DFT results

the gas-phase ligand exchange MnCp2 + AlH3 → MnHCp + AlH2Cp | collision-limit rate theory on PBE0-D3(BJ)//ωB97X-D3(BJ) (remark: not checked against measurements; no saddle was found, and the real rate may be far lower; a ground state's spin is unsure) | log10 of an upper bound on the high-pressure-limit rate coefficient in cm³ molecule⁻¹ s⁻¹ at 100 °C -11.2 | log10 of an upper bound on the high-pressure-limit rate coefficient in cm³ molecule⁻¹ s⁻¹ at 200 °C -10.5 | log10 of an upper bound on the high-pressure-limit rate coefficient in cm³ molecule⁻¹ s⁻¹ at 300 °C -10.0 | log10 of an upper bound on the high-pressure-limit rate coefficient in cm³ molecule⁻¹ s⁻¹ at 400 °C -9.7
protonolysis reaction Ti(NH2)2F2(g) + NH3(g) → Ti(NH2)3F(g) + HF(g) | collision-limit rate theory on PBE0-D3(BJ)//ωB97X-D3(BJ) (remark: the same calculation in ωB97M-V missed its lab check on rates; no saddle was found, and the real rate may be far lower) | log10 of an upper bound on the high-pressure-limit rate coefficient in cm³ molecule⁻¹ s⁻¹ at 100 °C -24.2 | log10 of an upper bound on the high-pressure-limit rate coefficient in cm³ molecule⁻¹ s⁻¹ at 200 °C -21.1 | log10 of an upper bound on the high-pressure-limit rate coefficient in cm³ molecule⁻¹ s⁻¹ at 300 °C -19.0 | log10 of an upper bound on the high-pressure-limit rate coefficient in cm³ molecule⁻¹ s⁻¹ at 400 °C -17.5